DFT results

Formula & Symmetry & System & Functional & Remark & Overall reaction energy per atom removed [eV] \\
\hline
($\bar{1}$11) surface of HfF$_{4}$ & - & reaction Hf* + 4 F* + 3 CH4(g) → Hf vacancy + HfF(CH3)3(g) + 3 HF(g) at a top Hf atom (originally bonded to 6 F), 1.78 nm² cell & HSE06-D3(BJ)//r²SCAN+rVV10 & r2SCAN+rVV10 missed its lab check on which materials etch & 9.65 \\
GaF$_{3}$(01$\bar{1}$2) (5-fold-coordinated site) & - & reaction Ga* + 3 F* + Hacnac(g) → Ga vacancy + GaF2(acnac)(g) + HF(g) (acnac = 4-iminopent-2-en-2-olate) at a top Ga atom (originally bonded to 5 F), 2.01 nm² cell & RPBE//r²SCAN+rVV10 & r2SCAN+rVV10 missed its lab check on which materials etch & 1.49 \\
α-AlF3(11-20) & - & reaction Al* + 3 F* + 3 SiI4(g) → Al vacancy + AlI3(g) + 3 SiFI3(g) at a top Al atom (originally bonded to 5 F), 1.39 nm² cell & rev-vdW-DF2//r²SCAN+rVV10 & r2SCAN+rVV10 missed its lab check on which materials etch & 3.03 \\
fluorinated m-ZrO$_{2}$($\bar{1}$11), F areal density 18.0 × 10¹⁴ cm⁻² & - & reaction Zr* + 4 F* + 3 Hhfac(g) → Zr vacancy + ZrF(hfac)3(g) + 3 HF(g) at a top Zr atom (originally bonded to 6 F; already out on the surface, 6.4 Å from its lattice site), in a rebuilt form of the surface, 1.33 nm² cell & rev-vdW-DF2//r²SCAN+rVV10 & r2SCAN+rVV10 missed its lab check on which materials etch; the surface has many rebuilt forms, and lower ones may exist; the surface is metastable, as it has a lower form & 1.82 \\
bulk solid InF$_{3}$ & R-3c & etch reaction InF3(s) + N2H4(g) → InF3(N2H4)(g) & r²SCAN+rVV10 & - & 2.04 \\